Computed values

[r²SCAN+U] CrMnO6Sn (100) surface [No. 102], 2 O termination above O, from the bulk band edges: valence band maximum below the vacuum level = 7.79 eV
[HSE] hexagonal La2O3 [P-3m1], C on La's site (remark: a lower state of C_La(+2) may be missing; C_La can rearrange into a lower defect; the host may rearrange around C_La(+3)): (3+/2+) triple donor level above the valence band = 0.43 eV, (3+/2+) triple donor level below the conduction band = 4.87 eV
[HSE] AgBiK2 (110) surface [No. 63], K termination above Bi, from the bulk band edges: electron affinity (EA) = 1.45 eV
[r²SCAN] BeZnSi2P4 [I-4], self-trapped electron (remark: no self-trapped carrier was found): EST = 0.00 eV
[r²SCAN] In0.867Y0.133N [P63mc], random alloy: energy of mixing = 25.7 meV/atom, alloy interaction parameter = 0.445 eV per shared site, mass density = 6.54 g/cm³, relative volume of mixing ΔV_mix/V_Vegard = 0.4 %
[r²SCAN with HSE06 band edges] orthorhombic magnesium silicon nitride, silicon-on-magnesium antisite: zero-phonon line energy E_ZPL for capture of a hole by the defect with charge 0 = 3.67 eV, reorganization energy for hole capture by the q = 0 defect = 1.46 eV, mean phonon energy Eph for capture of a hole by the 0 charge state = 57 meV, lower bound on the Huang–Rhys factor S for hole capture in charge state 0 = 25.9, ΔEb (classical, nonradiative hole capture, q = 0) = 0.83 eV, luminescence band maximum for radiative capture of a hole by the defect with charge 0 = 2.21 eV
[r²SCAN with HSE06 band edges] schafarzikite-type MgO4Sb2, chlorine substitutional on oxygen, site 8h at 0.13 0.4 0, in the growth that favours it most (remark: further charges may be stable): defect formation enthalpy with the Fermi energy at midgap = 0.78 eV
[r²SCAN] Cu2Mg2P4Sr3 (0001) surface [No. 164], Mg termination above P, from the bulk band edges: electron affinity (EA) = 2.11 eV